HSE gives a F–F defect pair (F_O–F_O) in alpha-quartz silicon dioxide (charge -1, spin 1/2, about C1 symmetry, nucleus: Si with 1 F at 1.65 Å, 2 O at 1.70 Å and 1 Si at 2.35 Å, part of the defect and with the most spin) (remark: this charge is never the stable one; the isotropic part lacks core polarization) a ²⁹Si principal hyperfine coupling constant (smallest in magnitude) of -537 MHz, a ²⁹Si A-tensor principal component of second-largest magnitude of -549 MHz and a silicon-29 hyperfine interaction along the principal axis of strongest coupling of -667 MHz.